Calculated properties

Cu₄Si₂SeS₅ (space group P1)
functional: r2SCAN meta-GGA
atomic volume: 18 Å^3/atom

1T-GeTe2 (space group P-3m1), (01-12) surface
functional: r2SCAN+D4
specific surface energy: 0.1 J/m2

BaLaY3Si3O13 (space group P63)
functional: r2SCAN meta-GGA
magnetic moment: 0.0 μB/atom

famatinite InGa₃As₄
functional: r2SCAN meta-GGA
atomic volume: 24 Å^3/atom

LuBiB15C11N15H26Te3 (space group P1)
functional: r2SCAN+rVV10
magnetic moment: 0.0 μB/atom

Cu₂ZrTe₂Se (space group C2/m)
functional: r2SCAN meta-GGA
D_calc: 6.31 g/cc
energy above the convex hull of competing phases: 0 meV/atom
cohesion energy: 4.14 eV atom⁻¹

TaMo₃O₈(011̄) surface (space group P1)
functional: r2SCAN meta-GGA
specific surface energy: 1.6 J/m2

Ti10Ta5C12 (space group P31m)
functional: r2SCAN meta-GGA
D_calc: 8.29 g/cc
energy above the convex hull of competing phases: 18 meV/atom
cohesion energy: 7.51 eV atom⁻¹
electronic density of states at the Fermi level N(EF): 0.128 per eV per atom

VPt₃(0001) surface (space group P6₃/mmc)
functional: r2SCAN meta-GGA
specific surface energy: 1.7 J/m2

monoclinic SiAs (space group C2/m), wavelength: 580, thickness: 500, diameter: 5, bias: 0, gap: HSE06, bands: semilocal, shift: -0.3
functional: a photodiode's simulation (drift-diffusion from r2SCAN+rVV10 and HSE06, with an input set by hand)
remark: with an input set by hand
photodetector bandwidth: 34.76 GHz
QE at 580 nm: 87 %
bandwidth-efficiency product (BEP): 30.26 GHz
saturation photocurrent per unit area: 6277.3 A/cm²

Ge2AsTe2 (space group R3m)
functional: rev-vdW-DF2
D_calc: 6.00 g/cc
energy above the convex hull of competing phases: 30 meV/atom

LaBe₂B₂O₆F (space group Pmn2₁)
functional: r2SCAN+rVV10
D_calc: 4.72 g/cc
energy above the convex hull of competing phases: 39 meV/atom
cohesion energy: 6.71 eV atom⁻¹

Li₂LuYFe₂H₁₂ (space group P4̄m2)
functional: r2SCAN meta-GGA
bulk modulus: 79 GPa

SrCa₃Al₂Ge₂O₁₂(011) surface (space group Pm)
functional: r2SCAN+rVV10
specific surface energy: 1.4 J/m2

Sr7Bi3O2 (space group I4/mmm)
functional: r2SCAN+rVV10
D_calc: 5.94 g/cc
energy above the convex hull of competing phases: 54 meV/atom
cohesion energy: 3.97 eV atom⁻¹
electronic density of states at the Fermi level N(EF): 0.32 per eV per atom

delafossite LaCuO₂, temperature: 300, mass of: Cu, mass: 16.0
functional: Boltzmann equation in the hybrid HSE06, with Cu's mass set to 16
relative coherence contribution to the lattice thermal conductivity at room temperature (BTE, HSE06, mass of one element modified): 1.06 %
relative contribution of four-phonon processes to the scattering of heat-carrying modes at room temperature, from the HSE06 Boltzmann transport equation with the atomic mass of one element modified: 11.6 %
MFP above which phonons carry half of the heat at room temperature (HSE06 Boltzmann transport, mass of one element altered): 186.5 nm
a-axis lattice thermal conductivity at room temperature (BTE, HSE06, atomic mass of one element modified): 14.18 W m⁻¹ K⁻¹
HSE06 phonon thermal conductivity in the b direction at room temperature from Boltzmann transport theory with one element's mass artificially altered: 14.18 W m⁻¹ K⁻¹
κ_lat,c (300 K, BTE, HSE06, mass substitution on one element): 23.02 W m⁻¹ K⁻¹

Cs₃KSnO₄ (space group Cc)
functional: HSE06 hybrid DFT
theoretical Eg: 4.0 eV

KNaScInO₄ (space group R3m)
functional: r2SCAN meta-GGA
formation energy from the elements: -2.5 eV atom⁻¹

NaLaPt₂O₆ (space group Pmn2₁)
functional: r2SCAN meta-GGA
D_calc: 8.91 g/cc
energy above the convex hull of competing phases: 92 meV/atom

Na₆Cu₃Ti₂GeO₁₂ (space group P1̄)
functional: r2SCAN+U
D_calc: 4.54 g/cc
energy above the convex hull of competing phases: 44 meV/atom

InAl3Sb4 (space group P3m1), carriers: holes
functional: a thermal average over PBEsol's bands (fitted to HSE06's, with spin-orbit coupling)
hole conductivity effective mass (HSE06 bands): 0.282 m_e

CaNb₂O₄ (space group Pbcm)
functional: r2SCAN+rVV10 with independent particles and HSE06's gap
spread in the absorption edge across light polarizations: 0.36 eV
high-frequency dielectric constant ε∞ in the independent-particle approximation: 7.50
maximum theoretical power conversion efficiency (PCE) of a solar absorber layer 500 nm thick: 13.1 %
abs. coeff. (589 nm): 0.00 per μm

Sr3Zr2Ti(BO3)6 (space group P-1)
functional: HSE06, on the structure from r2SCAN, of the electrons alone, at long wavelengths
birefringence Δn calculated with HSE06: 0.151
n (HSE06): 1.791

GeSbPSe (space group R3m)
functional: r2SCAN+rVV10
bulk modulus: 34 GPa